Simulation summary

r2SCAN predicts that the Mn–Mn solute pair (both atoms on Al lattice sites) in RuAl [Pm-3m] (CsCl-type structure, 108-site supercell, pair separation 3.02 Å (ideal site separation 2.98 Å), 4 shared host neighbours, parallel moments) has an atomic magnetic moment of manganese of 3.12 μB.

RPBE on r2SCAN geometries gives Mn migration by the vacancy mechanism in Ti3SiC2 [P63/mmc] (on Si's site, paired with a vacancy of Si) a magnetic moment of Mn at the transition state of 2.83 μB.

PBEsol on r2SCAN geometries gives manganese substituting for vanadium in V2N [P-31m] an atomic magnetic moment of manganese of 1.43 μB.

optB86b-vdW on r2SCAN geometries gives manganese diffusion via vacancies in Re [P6_3/mmc] (replacing rhenium, with a rhenium-site vacancy as its partner) a magnetic moment of Mn at the transition state of 1.10 μB.